the O-site F dopant in a-InGaZnO4 (270 K/ps quench) (at an O site originally bonded to Ga at 1.88 Å, In at 2.18 Å, Ga at 2.22 Å, In at 2.30 Å) was studied in HISS (remark: a learned potential made the glass; not checked against measurements; one site in one model; may include the glass's own relaxation; includes a lasting rearrangement of the glass), where its (+/-) thermodynamic transition level below the conduction band edge equals 0.38 eV.
Within HSE, interstitial H in amorphous In-Si-Zn oxide (In:Si:Zn = 3:1:2) (145-atom sample no. 1) (remark: a learned potential made the glass; not checked against measurements; the RPA puts such levels lower in energy) is found to have a thermodynamic transition level (+1/-1) below EC (most favorable site per charge state, only hydride configurations at q = -1) of -0.99 eV and a +1/-1 transition level depth below the conduction band edge, from the global-minimum site of each charge state of -0.75 eV.